| formula | case | functional | remark | ΔE for removal of neutral SiH to infinity (all atoms frozen) [eV] |
|---|---|---|---|---|
| Si(110), with one H on each top Si atom | recoil ejection of SiH from the surface, kick 50° from the outward normal at a random open azimuth to the group SiH as a whole, which has 3 Si-Si bonds to the surface and whose Si lies 1.22 Å below the highest atom, 1.25 nm² cell at 0 K | HSE06 on r²SCAN geometries | the same calculation in r2SCAN missed its lab check on differences between elements' cohesive energies | 7.37 |